| Compound | Case | Method | Remark | Net spin on all the N atoms [electrons] | Net spin on all the Si atoms [electrons] |
|---|---|---|---|---|---|
| beta-silicon nitride | missing N atom, net charge +2, electron spin 1/2, host N site with 3 bonds to Si averaging 1.73 Å, symmetry close to Cs | DFT-HSE06 | this charge is never the stable one | 0.35 | 0.65 |